DFT results

1. Hf(NMe2)4 adsorbed on GaAs(110), with one OH on each top Ga and one H on each top As, associative (non-dissociative) adsorption at 0.74 nm⁻²: r2SCAN+rVV10 (remark: the surface is metastable, as it has a lower form; at best metastable, as a reacted form is lower in r2SCAN+rVV10; a bond of the surface opens) deformation energy of the surface 1.80 eV, adsorbate deformation energy 1.46 eV, interaction term of the adsorption energy, with adsorbate and surface in their deformed geometries -5.13 eV, ΔE$_{c}$,nl on adsorption (nonlocal dispersion term) -0.68 eV
2. reaction Al(MeCp)(CH3)2* → Al(CH3)2* + (MeCp)* on Al-terminated D023-ZrAl3(110): rev-vdW-DF2 (remark: this method missed its lab check; no saddle, as the path falls straight to the products) maximum energy along the proposed reaction path, relative to the adsorbed reactant 0.10 eV, peak energy of the proposed reaction pathway with respect to the gaseous reactant -1.48 eV
3. BAs (F-43m), P on B's site at the B core of the 90° Shockley partial, Burgers vector 1/6⟨112⟩, line along ⟨110⟩, glide plane (111), core structure: glide set, with the double-period reconstruction, one defect per 13.5 Å of line: HSE06 on r2SCAN geometries (remark: not checked against measurements) ground-state charge of the core-segregated defect with E$_{F}$ at the middle of the band gap 2 e, thermodynamically stable defect charge state in bulk, midgap Fermi level 2 e, ε(+2/+1) − E$_{VBM}$ in the bulk 1.01 eV, ε(+1/0) − E$_{VBM}$ in the bulk 1.43 eV
4. hydroxylated beta-Ga$_{2}$O$_{3}$ (010) surface with 5.8 terminal and 5.8 bridging OH groups per square nanometre, reaction OH* + H2S → SH* + H2O (surface group's replacement), surface cell area 1.37 nm²: transition-state theory on r2SCAN+rVV10 (remark: not checked against measurements; the barrier may be largely the molecule's release from another site; the products lie above the transition state) base-10 logarithm of the per-site rate (s⁻¹, per free site) of barrier crossing from the gas at 1 Torr and 200 °C 4.5, base-10 logarithm of the per-site rate (s⁻¹, per free site) of barrier crossing from the gas at 1 Torr and 300 °C 4.1, base-10 logarithm of the per-site rate (s⁻¹, per free site) of barrier crossing from the gas at 1 Torr and 400 °C 3.8, log10 of the surface reaction rate constant in s⁻¹, starting from the adsorbed state, at 100 °C 8.7, log10 of the surface reaction rate constant in s⁻¹, starting from the adsorbed state, at 200 °C 9.5, log10 of the surface reaction rate constant in s⁻¹, starting from the adsorbed state, at 300 °C 10.1
5. product complex of the gas-phase ligand exchange Ti(N(CH3)2)4 + Al(CH3)2Cl → Ti(N(CH3)2)3Cl + Al(N(CH3)2)(CH3)2, 2S+1 = 1: PW6B95-D3(BJ)//ωB97X-D3(BJ) (remark: not checked against measurements) ΔH_298 with respect to the isolated reactants -162.4 kJ/mol
6. 1L-PtS$_{2}$ on polar 1L-CuBiP$_{2}$S$_{6}$, PtS$_{2}$ on the polar layer's Cu-bearing face, √3×√3 on 1×1 cells twisted by 30°, polar layer strained to fit with its dipole pointing at the interface: r2SCAN+rVV10 (remark: not checked against measurements) valence band maximum relative to the vacuum above (at 0.47 of the way from Γ to M in the supercell's folded zone) -6.074 eV, layer 1 contribution to the VBM (layers counted from the bottom) 89 %, layer 2 contribution to the VBM (layers counted from the bottom) 11 %, conduction band minimum relative to the vacuum above (at 0.72 of the way from Γ to K in the supercell's folded zone) -4.626 eV, layer-resolved CBM weight (layer 1, numbered bottom to top) 4 %, layer-resolved CBM weight (layer 2, numbered bottom to top) 96 %
7. P atom inserted into amorphous W$_{36}$Si$_{14}$N$_{50}$, seeded in the largest open-volume sites and relaxed, site-averaged: DFT-r2SCAN (remark: not checked against measurements; a learned potential made the glass; the glass settled further at some sites) incorporation energy with respect to bulk P 0.27 eV
8. amorphous In2O3, In atom (with a share of the trapped electrons; neighbours O at 2.15, 2.20, 2.21 and 2.29 Å; nearest metal In at 2.78 Å; 3.07 Å from the defect) at interstitial H (charge -1; as a hydroxyl; nearest metals In at 2.5 Å, In at 2.6 Å, In at 2.7 Å, In at 2.9 Å and In at 3.0 Å): LAK on r2SCAN geometries (remark: such values missed their lab check, which had only other elements; a learned potential made the glass; it may ionize in a larger cell; metals trap two of the electrons, and in HSE06 such forms are almost never as stable as charge +1) indium-115 quadrupolar coupling C_Q -156 MHz, quadrupolar asymmetry 0.29